## adsorbate-free Co (0001) facet, F atom (bonded to 3 Co of the surface; one of 2 alike) of reacted SF4 (split into F2S (on Co) and 2 × F (on Co)), coverage 1.19 per nm²
RPBE ΔSCF on r2SCAN+rVV10 geometries results
remark: not checked against measurements; other products may be lower
core-level F 1s binding-energy shift (relative to F bonded to S in gaseous SF4, a mean over 4 such atoms, after adding the adsorbate-free surface's work function): -5.18 eV

## (OH + H)/Si(100)-(2×1) (one pair per dimer, all OH on one side of the row), F atom (in a molecule with no bond to the surface; bonded to H; accepting an H bond from O, donating an H bond to O) of intact adsorbed HF, coverage 0.85 per nm²
PBEsol ΔSCF on r2SCAN+rVV10 geometries results
remark: not checked against measurements; the surface is metastable, as it has a lower form
core-level F 1s binding-energy shift (relative to F bonded to H in gaseous HF): -3.47 eV

## hydroxylated monoclinic HfO2(001), with 7.6 bridging OH per nm², F atom (bonded to Si, and to Hf of the surface) of intact adsorbed SiF4, coverage 0.95 per nm²
PBEsol ΔSCF on r2SCAN+rVV10 geometries results
remark: not checked against measurements
core-level F 1s binding-energy shift (relative to F bonded to Si in gaseous SiF4): -3.88 eV

## m-zirconium oxide, defect pair of interstitial fluorine and a substitutional gallium impurity at the zirconium site, charge -2, on the O site with 3 Zr at 2.05 to 2.16 Å, atom: F with 3 Zr at 2.17 to 2.46 Å, 7 O at 2.38 to 2.80 Å and 1 Ga at 2.69 Å, part of the defect
PBEsol ΔSCF on r2SCAN geometries results
remark: such values missed their lab check, which had only other elements
core-level F 1s binding-energy shift (relative to F on O's site at charge +1): -1.75 eV

## bare CoSi2(111), ending in a Si-Co-Si trilayer, F atom (bonded to C; F-C 1.37 Å; one of 4 alike) of intact adsorbed hexafluorobutadiene, coverage 0.91 per nm²
PBEsol ΔSCF on r2SCAN+rVV10 geometries results
remark: not checked against measurements; at best metastable, as a reacted form is lower
core-level F 1s binding-energy shift (relative to F bonded to C in gaseous C4F6, F-C 1.31 Å, after adding the adsorbate-free surface's work function): -3.62 eV

## pristine TiN (100) facet, F atom (bonded to C, and to Ti of the surface; one of 2 alike) of intact adsorbed hexafluorobutadiene, coverage 0.86 per nm²
PBEsol ΔSCF on r2SCAN+rVV10 geometries results
remark: not checked against measurements; partly dissociated, with a bond stretched by over 18%; at best metastable, as a reacted form is lower
core-level F 1s binding-energy shift (relative to F bonded to C in gaseous C4F6, which has several such atoms, after adding the adsorbate-free surface's work function): -6.44 eV

## pristine GaN (10-10) facet, F atom (bonded to C; F-C 1.36 Å; one of 2 alike) of intact adsorbed hexafluorobutadiene, coverage 1.01 per nm²
r2SCAN ΔSCF on r2SCAN+rVV10 geometries results
remark: not checked against measurements
core-level F 1s binding-energy shift (relative to F bonded to C in gaseous C4F6, F-C 1.35 Å): -3.08 eV
initial-state part of the F 1s shift (relative to F bonded to C in gaseous C4F6, F-C 1.35 Å): -1.54 eV
final-state (screening) part of the F 1s shift (relative to F bonded to C in gaseous C4F6, F-C 1.35 Å): -1.54 eV

## (OH + H)/Ge(100)-(2×1) (one pair per dimer, all OH on one side of the row), F atom (bonded to Ge of the surface) of reacted NF3 (split into F2N (on Ge) and F (on Ge)), coverage 0.78 per nm²
PBEsol ΔSCF on r2SCAN+rVV10 geometries results
remark: not checked against measurements; other products may be lower
core-level F 1s binding-energy shift (relative to F bonded to N in gaseous NF3): -5.75 eV

## dimer-reconstructed Si0.5Ge0.5(100) bearing OH on Si and H on Ge in all dimers, in an alternating left-right pattern along the row, F atom (bonded to Si of the surface; F-surface Si 1.61 Å; one of 2 alike) of reacted ClF3 (split into Cl (on Si) and 3 × F (on Si)), coverage 0.82 per nm²
PBEsol ΔSCF on r2SCAN+rVV10 geometries results
remark: not checked against measurements; one random arrangement of the alloy; other products may be lower
core-level F 1s binding-energy shift (relative to F bonded to Cl in gaseous ClF3, a mean over 3 such atoms): -3.75 eV

## wurtzite BeO (space group P63mc), F on O's site next to a vacancy of O, charge -1, atom: F with 3 Be at 1.62 to 1.75 Å, part of the defect
r2SCAN ΔSCF results
remark: such values missed their lab check, which had only other elements
core-level F 1s binding-energy shift (relative to F on O's site at charge +1): -2.08 eV
initial-state part of the F 1s shift (relative to F on O's site at charge +1): -2.00 eV
final-state (screening) part of the F 1s shift (relative to F on O's site at charge +1): -0.08 eV

## bare W(110), F atom (in CF; bonded to C) of reacted CF3 (split into CF (on W) and 2 × F (on W)), coverage 0.88 per nm²
RPBE ΔSCF on r2SCAN+rVV10 geometries results
remark: not checked against measurements; other products may be lower
core-level F 1s binding-energy shift (relative to F bonded to H in gaseous HF, after adding the adsorbate-free surface's work function): -4.50 eV

## clean β-Si3N4(0001) surface, F atom (bonded to Si of the surface) of reacted SiF4 (split into F3Si (on N and Si) and F (on Si)), coverage 0.67 per nm²
HSE06 ΔSCF on r2SCAN+rVV10 geometries results
remark: not checked against measurements; the surface is metastable, as it has a lower form; other products may be lower
core-level F 1s binding-energy shift (relative to F bonded to Si in gaseous SiF4): -2.81 eV

## clean bixbyite In2O3(111) surface, F atom (bonded to Mo; one of 4 alike) of intact adsorbed MoF6, coverage 0.56 per nm²
HSE06 ΔSCF on r2SCAN+rVV10 geometries results
remark: not checked against measurements; partly dissociated, with a bond stretched by over 18%; at best metastable, as a reacted form is lower; a bond of the surface opens
core-level F 1s binding-energy shift (relative to F bonded to Mo in gaseous MoF6): -3.65 eV